DFT results

At the LAK on r2SCAN geometries level, a hydroxyl's H at interstitial H (charge -1; with two electrons trapped on metals) in amorphous InGaZnO4 (cooled at 3 K/ps) (remark: such values missed their lab check, which had only other elements; a learned potential made the glass; some sites may ionize in a larger cell; some sites aren't minima in HSE06; most sites include a lasting rearrangement of the glass; most sites are probably less stable than at charge +1) shows a mean magnitude of the ²H quadrupolar coupling constant C_Q over 28 sites of 0.235 MHz, a minimum magnitude of the ²H quadrupolar coupling constant C_Q over 28 sites of 0.130 MHz, a highest absolute value of C_Q(²H) across 28 sites of 0.312 MHz, a 1σ spread in the magnitude of C_Q(²H) across 28 sites of 0.049 MHz, an unsigned quadrupolar coupling C_Q of the ²H nucleus, average of the 3 sites where its oxygen atom has bonds to 1 Ga and 1 Zn of 0.226 MHz and an unsigned quadrupolar coupling C_Q of the ²H nucleus, average of the 3 sites where its oxygen atom has bonds to 2 In and 1 Zn of 0.222 MHz.